Within r2SCAN+rVV10//rev-vdW-DF2, the reaction CCC* → C2* + C* on Ni(111) (remark: the same calculation in rev-vdW-DF2 missed its lab check; the surface itself rearranges) is found to have an activation barrier from the adsorbed reactant of 1.55 eV.